DFT results

Within r²SCAN, a Zn atom (bonded to 4 O; 3.95 Å from the defect) at interstitial H (charge +1; as a hydroxyl; nearest metals Zn at 2.5 Å, Zn at 2.6 Å, In at 2.8 Å, Zn at 2.9 Å and Zn at 3.0 Å) in amorphous In-Ga-Zn oxide (In:Ga:Zn = 2:1:2) (remark: such values missed their lab check; a learned potential made the glass) is found to have a QCC C_Q for Zn-67 of 21.5 MHz and a quadrupolar asymmetry parameter η_Q of 0.42. Within LAK on r²SCAN geometries, a Zn atom (bonded to 4 O at 1.95 to 2.08 Å) in amorphous Ga-Zn oxide (Ga:Zn = 1:5) (defect-free, quenched sample 2) (remark: such values missed their lab check; a learned potential made the glass) is found to have a QCC C_Q for Zn-67 of 21.6 MHz. Within HSE06 on r²SCAN geometries, a Zn atom (bonded to 3 O; to 4 O without the defect; 2.34 Å from the defect) at an O vacancy holding two H (charge 0; as two H on metals; the missing O was bonded to 2 In, 1 Ga and 1 Zn; nearest metals Ga at 1.8 Å, In at 2.2 Å, In at 2.3 Å, Zn at 2.3 Å and In at 3.6 Å) in a-InGaZnO4 obtained at a quenching rate of 270 K ps⁻¹ (remark: such values missed their lab check; a learned potential made the glass) is found to have a QCC C_Q for Zn-67 of 47.8 MHz. A Zn atom (bonded to 4 O at 1.97 to 2.10 Å) in amorphous In-Ga-Zn-O (In:Ga:Zn = 1:1:4) (defect-free, melt-quenched sample 2) was studied in r²SCAN (remark: such values missed their lab check; a learned potential made the glass), where its QCC C_Q for Zn-67 equals 20.0 MHz and its quadrupolar asymmetry parameter η_Q equals 0.45.